Within r²SCAN ΔSCF on r²SCAN+rVV10 geometries, a surface Al atom (bonded to 3 N, and to N of the adsorbate; 0.1 Å above the adsorbate-free surface's top heavy atom) beside reacted HfCp(NMe2)3 (split into C9H17HfN2 (on Al and N) and C2H6N (on Al)) on pristine AlN(10-10) (at a coverage of 0.59/nm²) (remark: its lab check passed, but had no case like this; its calibration, in a metal, may not carry over; other products may be lower) is found to have a BE(Al 2p3/2) relative to E_vac of the surface prior to adsorption (single-line experimental calibration) of 77.25 eV. Within PBEsol ΔSCF on r²SCAN+rVV10 geometries, a surface Al atom (bonded to 3 O, and to Cl of the adsorbate; 1.7 Å below the adsorbate-free surface's top heavy atom) beside reacted SiMe3Cl (split into C3H9Si (on O) and Cl (on Al)) on hydroxylated α-Al2O3(0001), with 5.1 terminal OH and 5.1 bridging OH per nm² (coverage 0.73 per nm²) (remark: its lab check passed, but had no case like this; its calibration, in a metal, may not carry over; other products may be lower) is found to have a BE(Al 2p3/2) relative to E_vac of the surface prior to adsorption (single-line experimental calibration) of 79.81 eV. Within PBEsol ΔSCF on r²SCAN+rVV10 geometries, a surface Al atom (bonded to 6 Al, and to F of the adsorbate; 0.4 Å above the adsorbate-free surface's top heavy atom; one of 2 alike) beside reacted XeF2 (split into Xe (with no bond to the surface) and 2 × F (on Al)) on bare Al(111) (coverage 0.91 per nm²) (remark: its lab check passed, but had no case like this; other products may be lower) is found to have a binding energy of the Al 2p3/2 photoemission line (zero at the Fermi level, calibrated using one measured line) of 72.94 eV and a ΔE_B(Al 2p3/2) relative to the substrate line of 0.30 eV.